Na2LaInPb4 (1 0 3) surface (I4/mmm, no. 139) / r2SCAN+rVV10 / specific surface energy 0.62 J/m²
Ta5CN4 (0 5 1) surface (Amm2, no. 38) / DFT-r2SCAN / specific surface energy 3.10 J/m²
PbVO3Cl (0 0 1) surface (Pnma, no. 62) / r2SCAN+rVV10 / specific surface energy 0.40 J/m²
calcium tungstate (0 1 0) surface (P2/c, no. 13) / DFT-r2SCAN / specific surface energy 0.39 J/m²
CoGaAl2O6 (Pc), (10-1) surface, no spin / DFT-r2SCAN / specific surface energy 1.80 J/m²
Sc2HfTaRu4 (10-10) surface (R-3m, no. 166) / DFT-r2SCAN / specific surface energy 2.72 J/m²
SrZn4 (I4/mmm), (110) surface / DFT-r2SCAN / specific surface energy 0.87 J/m²
ZrIrSi (1 1 2) surface (Pnma, no. 62) / DFT-PBEsol / specific surface energy 2.31 J/m²
Ti2TaO2N3 (0 1 0) surface (Cmcm, no. 63) / DFT-r2SCAN / specific surface energy 0.95 J/m²
Sc4ZrC4 (1 1 2) surface (I4/m, no. 87) / DFT-r2SCAN / specific surface energy 1.24 J/m²
HfTe (1 0 7) surface (I4_1md, no. 109) / r2SCAN+rVV10 / specific surface energy 1.42 J/m²
AlNb4N5 (10-10) surface (P6_3/mmc, no. 194) / DFT-r2SCAN / specific surface energy 2.59 J/m²
Ag15Mg8InGe8Se32 (1 1 0) surface (P2, no. 3) / DFT-r2SCAN / specific surface energy 0.39 J/m²
W5O12F6 (0 1 0) surface (P1, no. 1) / r2SCAN+rVV10 / specific surface energy 0.74 J/m²
Na11AgBiNb3O16 (0 0 1) surface (Cm, no. 8) / DFT-r2SCAN (remark: may be polar) / specific surface energy 0.85 J/m²
LiAuAl (F-43m), (211) surface / DFT-r2SCAN / specific surface energy 0.60 J/m²
Ga2SiO5 (3 1 0) surface (C2/c, no. 15) / DFT-r2SCAN / specific surface energy 1.39 J/m²
Ni9Pt7 (0001) surface (R-3m, no. 166) / DFT-r2SCAN / specific surface energy 1.64 J/m²
Pr3NiTe (1 0 -1) surface (P2_1/m, no. 11), treated as non-magnetic / r2SCAN+rVV10 / specific surface energy 0.70 J/m²
Cu3MoAsSe3 (Pma2), (001) surface / DFT-r2SCAN (remark: may be polar) / specific surface energy 0.56 J/m²
Ra3Ba13O16 (3 1 0) surface (Im-3m, no. 229) / DFT-r2SCAN / specific surface energy 0.51 J/m²
Li4CaO (1 1 2) surface (I4/mmm, no. 139) / DFT-r2SCAN / specific surface energy 0.54 J/m²
Ti6IrSnO (Pmn21), (201) surface / DFT-PBEsol / specific surface energy 2.11 J/m²
ordered Zr0.5Ti0.5O2 (1 1 0) surface (P2/c, no. 13) / r2SCAN+rVV10 / specific surface energy 0.99 J/m²
CuMg4O5 (1 1 0) surface (P-1, no. 2) / r2SCAN+U / specific surface energy 0.85 J/m²
B2Te3O12 (0001) surface (R-3m, no. 166) / DFT-r2SCAN / specific surface energy 0.02 J/m²
La5Al3Ti3O18 (0 1 1) surface (P-1, no. 2) / DFT-r2SCAN / specific surface energy 1.17 J/m²
AgPb4V3O12 (21-31) surface (P6_3, no. 173) / DFT-r2SCAN (remark: perhaps lowered by a distortion) / specific surface energy 0.41 J/m²
Cu6Mg3As4S12 (02-21) surface (R3, no. 146) / DFT-r2SCAN / specific surface energy 0.45 J/m²
ThCr2Si2-type SrCo2Si2 (I4/mmm), (001) surface, no spin / DFT-PBEsol / specific surface energy 1.23 J/m²
Er2RhSi3 (Fddd), (001) surface / r2SCAN+rVV10 / specific surface energy 1.97 J/m²
Ti2TaC2N (10-11) surface (P6_3/mmc, no. 194) / DFT-r2SCAN / specific surface energy 2.89 J/m²